First-principles data

MgZn4Se5 (space group I-4), temperature: 600, bands: hse06, carriers: electrons, doping: 19 / perturbation theory (r²SCAN) / AMSET input high-frequency relative permittivity 5.9
Sr5As2P6 (space group C2/m), temperature: 600, bands: hse06, carriers: holes, doping: 19 / perturbation theory (r²SCAN) / AMSET input high-frequency relative permittivity 8.6
BiGeTe3 (space group R-3), temperature: 600, bands: hse06, carriers: electrons, doping: 19 / perturbation theory (r²SCAN) / AMSET input high-frequency relative permittivity 14.9
Bi2Te2S (space group R-3m), temperature: 600, bands: hse06, carriers: electrons, doping: 19 / perturbation theory (r²SCAN) / AMSET input high-frequency relative permittivity 17.7
Zn2GaO2N (space group Cmc2_1) / perturbation theory (r²SCAN) / AMSET input high-frequency relative permittivity 4.7
spinel ZnSc2Se4 / perturbation theory (r²SCAN) / AMSET input high-frequency relative permittivity 8.1
InAlSb2 (space group P-4m2) / perturbation theory (r²SCAN) / AMSET input high-frequency relative permittivity 12.0
Ca3SnSe4 (space group R-3m), temperature: 600, bands: hse06, carriers: electrons, doping: 19 / perturbation theory (r²SCAN) / AMSET input high-frequency relative permittivity 6.7
lithium arsenide (space group P6_3/mmc) / perturbation theory (r²SCAN) / AMSET input high-frequency relative permittivity 6.5
LaGaTe2 (space group R-3m), temperature: 900, bands: hse06, carriers: electrons, doping: 19 / perturbation theory (r²SCAN) / AMSET input high-frequency relative permittivity 9.9
RbMg4P3 (space group P4/mmm) / perturbation theory (r²SCAN) / AMSET input high-frequency relative permittivity 5.8
chalcopyrite zinc tin arsenide (space group I-42d), temperature: 300, bands: hse06, carriers: electrons, doping: 19 / perturbation theory (r²SCAN) / AMSET input high-frequency relative permittivity 14.0
Ca3Cu2(AsO4)4 (space group P1) / perturbation theory (r²SCAN+U) / AMSET input high-frequency relative permittivity 3.7
YBi3Te6 (space group R3m) / perturbation theory (r²SCAN) / AMSET input high-frequency relative permittivity 18.0
Cd3ZnS4 (space group P-43m) / perturbation theory (r²SCAN) / AMSET input high-frequency relative permittivity 5.5
1T-HfS2 (space group P-3m1) / perturbation theory (r²SCAN) / AMSET input high-frequency relative permittivity 7.5